{"compound": "Si", "space_group": "Fd3̄m", "system": "cleavage fracture on a (111) plane decorated with Te_Si substitutional defects, Γ_Te = 1.95 nm⁻² (1 per 4 primitive 2D cells), cell charge q = 0, cleaved between atomic planes spaced by 2.36 Å", "method": "r2SCAN meta-GGA", "remark": "not checked against measurements", "change in rigid work of separation per Te atom relative to the pure crystal [eV]": -2.66, "peak tensile stress in unrelaxed cleavage [GPa]": 16.9, "relative shift of the maximum traction from the pure-crystal value [%]": -24.0}